First-principles data

## (100) YPd2Au8 surface (C2/m), film 14.4 angstroms in thickness
MGGAC results
electronic DOS in a window of about ±0.2 eV centered on the Fermi energy: 0.349 states/eV per atom

## ordered Ga0.875Al0.125P (R3m)
DFT (r2SCAN) results
cell parameter a: 3.858 Å
cell length c: 75.58 Å

## Mg2MnSe3 (Imm2)
hybrid DFT (HSE06) results
remark: not the ground state
cell parameter a: 4.209 Å
lattice parameter b: 12.60 Å
cell length c: 5.936 Å
mass density: 3.592 g/cm^3
average nearest-neighbour interatomic distance: 2.570 Å
shortest nearest-neighbor distance: 2.567 Å

## NiRh2O4 (I4_1/amd)
HLE17 results
remark: doubtful: the run may have ended in a false, metastable or unconverged electronic or spin state
electronic DOS in a window of about ±0.4 eV centered on the Fermi energy: 0.432 states/eV per atom
spin polarization ratio near the Fermi energy: -97.89 %
maximum spin magnetic moment on a single atom: 1.441 μB

## (100) YGe3 surface (Cmcm), film 10.0 angstroms in thickness
DFT-LDA results
electron work function: 4.2 eV

## Rh3Bi2S2 (R-3m), Mn on the Rh site, 1 out of 12
DFT (r2SCAN) results
electronic DOS in a window of about ±0.4 eV centered on the Fermi energy: 0.452 states/eV per atom
spin polarization ratio near the Fermi energy: -3.45 %
maximum spin magnetic moment on a single atom: 3.671 μB

## Ba2AuTe2F2 (P-4m2)
DFT (r2SCAN) results
cell parameter a: 4.629 Å
cell length c: 8.733 Å

## (100) Nb6PtGa surface (I4/mmm), film 7.1 angstroms in thickness
hybrid DFT (HSE06) results
electronic DOS in a window of about ±0.2 eV centered on the Fermi energy: 0.812 states/eV per atom

## (010) Co2PdNi3 surface (C2/m), film 11.4 angstroms in thickness
hybrid DFT (HSE06) results
electron work function: 3.9 eV

## Zr6PS9Te2, free-standing 2D crystal, dopants on mutually distant sites
AM05 results
VBM depth below vacuum: 5.6 eV

## (101) Ti4IrRh surface (P4/mmm), film 11.6 angstroms in thickness
rev-vdW-DF2 results
remark: doubtful: it includes the strain energy of another functional's geometry
E_surf: 2.6 J/m^2

## H3CdSI3 (P1), free-standing 2D crystal, 1 ML
HISS results
average electron effective mass: 0.41 m_e

## ordered Mg0.5Zn0.5O (P4/nmm), Al on the Zn site, 1 out of 8
DFT (r2SCAN) results
cell parameter a: 3.009 Å
cell length c: 8.481 Å
mean distance between the dopant and its 6 nearest neighbours: 1.963 Å
relative change in volume per atom: 0.816 %

## CsAsH (C2/m)
MS0 results
average electron effective mass: 0.51 m_e

## Y2TaPt4Ge3 (C222), Fe substituting for Pt (site 3 of 3), 1 in 12
DFT (r2SCAN) results
cell parameter a: 5.832 Å
lattice parameter b: 5.831 Å
cell length c: 10.83 Å
mean distance between the dopant and its 5 nearest neighbours: 2.368 Å
relative change in volume per atom: -1.529 %

## IrPTe (P21/c), (001) surface, 12.1 Å film
hybrid DFT (HSE06) results
E_vac − E_CBM: 4.5 eV

## Ga5AlPSb5 (P1), Se on the Sb site (site 5 of 5), 1 out of 10
DFT (r2SCAN) results
remark: doubtful
ΔE_sub: -0.3 eV

## (110) InSn surface (I4_1/amd), film 6.9 angstroms in thickness
BEEF-vdW results
electronic DOS in a window of about ±0.2 eV centered on the Fermi energy: 0.406 states/eV per atom

## CaPbSn2Te2S2 (Imma)
MACE-MPA-0 (machine-learned potential) results
elastic Debye temperature θ_D: 210.9 K

## mullite-type Bi2Al4O9, Ti on the Bi site, 1 out of 4
hybrid DFT (HSE06) results
cell parameter a: 7.702 Å
lattice parameter b: 8.064 Å
cell length c: 5.715 Å
mean distance between the dopant and its 4 nearest neighbours: 1.972 Å
relative change in volume per atom: -0.860 %

## Ge3Si3C8 (R3m)
GFN1-xTB (tight binding) results
shear modulus (VRH average): 104.9 GPa
isotropic Young's modulus in the Voigt–Reuss–Hill (VRH) scheme: 270.3 GPa
elastic stiffness c11: 346.7 GPa
elastic stiffness c12: 176.9 GPa
elastic stiffness c13: 105.3 GPa

## Ir4Sb4SeS3 (R3)
hybrid DFT (HSE06) results
formation energy per atom: -0.7 eV/atom

## L12 VCo3, Ni on the vanadium site, 1 out of 8
DFT (PBEsol) results
ΔE_sub: 2.0 eV

## Mg4ZnIn5 (P4/mmm), (101) surface, 9.4 Å film
hybrid DFT (HSE06) results
computed band gap: 0.0 eV

## MnPt4Co4 (I4/mmm)
SevenNet-0 (machine-learned potential) results
elastic stiffness c44: 69.58 GPa
highest Γ-point phonon frequency of the simulation cell: 223.0 cm^-1
Hill-averaged Poisson ratio: 0.370
isotropic aggregate V_P: 4.195 km s⁻¹
speed of sound (shear waves, polycrystal): 1.904 km s⁻¹
elastic Debye temperature θ_D: 269.1 K

## Zr2Co (I4/mcm), Hf on the Zr site, 1 out of 16
DFT (PBEsol) results
electronic DOS in a window of about ±0.4 eV centered on the Fermi energy: 1.178 states/eV per atom

## ordered GaP0.25As0.75 (Pm), Se on the As site (site 5 of 6), 1 out of 12
DFT (PBEsol) results
remark: doubtful
ΔE_sub: 0.4 eV

## ZrSn4S2Se8 (P3m1), neutral Se vacancy (site 5 of 8), calculated in a cell of 45 atoms
HSEsol+SOC results
computed maximum bandgap in the neighbourhood of the Fermi energy: 0.796 eV
computed ε(lowest unoccupied) − ε(highest occupied): 0.796 eV

## (100) TiCo2NiSi2 surface (Pmn2_1), film 7.2 angstroms in thickness
DFT (r2SCAN) results
average nearest-neighbour interatomic distance: 2.258 Å
distance between the top and bottom atomic planes of the slab: 5.831 Å
shortest nearest-neighbor distance: 2.215 Å

## Mo2W6Cr (Immm)
hybrid DFT (HSE06) results
volume: 15 Å3/atom

## (100) Cd2ZnTe3 surface (C2), film 6.7 angstroms in thickness
DFT (r2SCAN) results
E_surf: 0.3 J/m^2

## (001) orthorhombic CaTiO3 surface, film 5.3 angstroms in thickness
DFT (r2SCAN) results
computed lowest direct bandgap: 3.515 eV
observed: bulk CaTiO3 (orthorhombic perovskite, Pnma): smallest direct gap = 3.5 eV (Gamma-Gamma, approximate)